Formula; Symmetry; Case; Theory; Remark; Result
cubic diamond (carbon); -; O-vacancy complex, charge -1, spin 3/2, about Cs symmetry, nucleus: C with 3 C at 1.48 Å, with the most spin; DFT-HSE06; the ground state is unsure; "isotropic ¹³C hyperfine coupling constant 61.4 MHz; dipolar ¹³C hyperfine coupling constant T (A∥ = a_iso + 2T) 25.7 MHz; spin density integrated over the atom's Voronoi cell 0.655 electrons; s-projected spin magnetization within the atom's PAW sphere 0.039 electrons; p-projected spin magnetization within the atom's PAW sphere 0.421 electrons"
4H-carborundum; P6_3mc; Mg on the Si site, 4H polytype, charge 0, spin 1, on the quasi-cubic site of Si, about Cs symmetry, nucleus: C with 3 Si at 1.85 to 1.86 Å and 1 Mg at 2.15 Å, with the most spin; r²SCAN on HSE06 geometries; in a test radical the isotropic part was over 25% off the all-electron value; "isotropic ¹³C hyperfine coupling constant 34.0 MHz; dipolar ¹³C hyperfine coupling constant T (A∥ = a_iso + 2T) 22.2 MHz"